crystal & case & functional & remark & result \\
\hline
gaseous Mo(NtBu)Me⁻ & triplet, anion of: (tert-butylimido)(methyl)molybdenum & PBE0-D3(BJ)//ωB97X-D3(BJ) & the singlet is spin-contaminated, so the true gap is probably about twice this & ΔE_elec(singlet − triplet) 0.30 eV \\
loss of one H atom from adsorbed CHCHCHCHCC to the surface, forming CCHCHCHCC* and H*, on Si-terminated WSi2(112) in the tetragonal phase & - & harmonic transition-state theory on RPBE//rev-vdW-DF2 & the surface itself rearranges & lg(k_fwd/s⁻¹) at 200 °C 0.0; lg(k_fwd/s⁻¹) at 300 °C 2.3; lg(k_fwd/s⁻¹) at 400 °C 4.0; log₁₀(k_−1/s⁻¹), reverse step, per site with θ = 1 for each reacting adsorbate, T = 300 °C 1.8 \\